PtAsS₄ (C2/m), temperature: 300 K
functional: r²SCAN+rVV10
remark: metallic, and in good metals electrons carry most of the heat; the lattice part leaves out scattering by electrons, so may be too high
lattice thermal conductivity: 7.3 W/(m K)
isotopically pure lattice thermal conductivity: 7.3 W/(m K)
lattice thermal conductivity in 100 nm grains: 5.1 W/(m K)
lattice thermal diffusivity: 3.9 mm²/s
isochoric heat capacity: 1.88 MJ/(m³ K)
heat capacity weighted anharmonic linewidth percent of frequency: 2.3

AuBa₂Te₂F₂ (P-4m2), temperature: 300 K
functional: r²SCAN+rVV10
remark: metallic, and in good metals electrons carry most of the heat; the lattice part leaves out scattering by electrons, so may be too high
lattice thermal conductivity: 1.4 W/(m K)
isotopically pure lattice thermal conductivity: 1.4 W/(m K)
lattice thermal conductivity in 100 nm grains: 0.95 W/(m K)
lattice thermal diffusivity: 0.94 mm²/s
isochoric heat capacity: 1.53 MJ/(m³ K)
heat capacity weighted anharmonic linewidth percent of frequency: 4.1

ZnSr₂SbP (Cmc2₁), temperature: 300 K
functional: r²SCAN+rVV10
lattice thermal conductivity (a): 3.5 W/(m K)
lattice thermal conductivity (b): 1.5 W/(m K)
lattice thermal conductivity (c): 1.7 W/(m K)

LiGe₂N₃ (Cmc2₁), temperature: 300 K
functional: r2SCAN
lattice thermal conductivity (a): 42 W/(m K)
lattice thermal conductivity (b): 54 W/(m K)
lattice thermal conductivity (c): 62 W/(m K)